Q: What does HSE06 hybrid DFT give for LiBaSbS3 (Pbam)?
A: The calculated smallest direct band-gap energy Eg,dir is 2.79 eV, the calculated band gap including spin-orbit coupling is 2.70 eV and the calculated spin-orbit-corrected direct band-gap energy is 2.76 eV.

Task: estimate the HSE06 hybrid DFT result for Cm2WN4 (Fddd).
Answer: calculated smallest direct band-gap energy Eg,dir 2.04 eV and calculated band gap including spin-orbit coupling 1.82 eV

Task: estimate the r2SCAN+rVV10 result for Sc2Te3 (R-3).
Answer: calculated smallest direct band-gap energy Eg,dir 0.60 eV and calculated band gap including spin-orbit coupling 0.20 eV

Q: What does HSE06 hybrid DFT give for Gd3NpO4Br4 (Amm2)?
A: The calculated smallest direct band-gap energy Eg,dir is 3.23 eV.

Task: estimate the HSE06 hybrid DFT result for TlReCl6 (C2/c).
Answer: calculated smallest direct band-gap energy Eg,dir 0.62 eV

Task: estimate the HSE06 hybrid DFT result for CaV2O6 (C222).
Answer: calculated smallest direct band-gap energy Eg,dir 4.07 eV and calculated band gap including spin-orbit coupling 4.07 eV

Q: What does r2SCAN+rVV10 give for Rb3Mg2PaSe6 (C2/m)?
A: The calculated smallest direct band-gap energy Eg,dir is 1.87 eV and the calculated band gap including spin-orbit coupling is 1.73 eV.

Task: estimate the HSE06 hybrid DFT result for TlRhBr6 (C2/m).
Answer: calculated smallest direct band-gap energy Eg,dir 2.12 eV, calculated band gap including spin-orbit coupling 2.03 eV and calculated spin-orbit-corrected direct band-gap energy 2.10 eV

Task: estimate the r2SCAN meta-GGA result for LaYZr2O7 (Imma).
Answer: calculated smallest direct band-gap energy Eg,dir 3.96 eV

Task: estimate the r2SCAN meta-GGA result for Li2YZrF8 (I-4).
Answer: calculated smallest direct band-gap energy Eg,dir 1.40 eV

Task: estimate the HSE06 hybrid DFT result for CoPdO4 (P21/c).
Answer: calculated smallest direct band-gap energy Eg,dir 1.13 eV

Q: What does HSE06 hybrid DFT give for PbHg4F10 (I4/m)?
A: The calculated smallest direct band-gap energy Eg,dir is 3.66 eV, the calculated band gap including spin-orbit coupling is 2.89 eV and the calculated spin-orbit-corrected direct band-gap energy is 3.63 eV.